Simulation summary

Fr2Ga3 (space group I4/mmm) was studied in HSE06 hybrid DFT, where its calculated min. direct gap equals 0.36 eV, its calculated SOC-corrected band gap equals 0.19 eV and its calculated minimum direct band gap with spin-orbit coupling equals 0.35 eV.

Within r2SCAN meta-GGA, Y3ZnAl3Sn2 (space group #189) is found to have a modulus of elasticity in shear of 45.4 GPa, a tensile modulus of 114 GPa, a Poisson ratio (ν) of 0.25, a mass density of 5.41 g cm⁻³, a bulk modulus of 76.1 GPa and a universal elastic anisotropy index of 0.29.

Nb3AlC2 (space group #194) was studied in r2SCAN meta-GGA, where its DOS at the Fermi level equals 0.24 per eV per atom.

Within r2SCAN meta-GGA, Fe2PtCu (space group Cmmm) is found to have a magnetic moment per atom of 1.60 μB/atom.